Computed values

r2SCAN+rVV10 predicts that an orthorhombic (Pca2_1) Hf0.5Zr0.5O2(001) ferroelectric capacitor with Ti-terminated TiN(111) electrodes at zero bias (8 cation planes thick, ordered alloy, at +1% biaxial strain, rock-salt TiN strained to fit the film, abrupt single-domain model, polarization counted from cubic fluorite, planes counted from the interface that the polarization points away from) (remark: not checked against measurements) has a Bader charge averaged over the cations in cation plane 7 of 2.61 e and a Bader charge averaged over the cations in cation plane 8 of 1.86 e.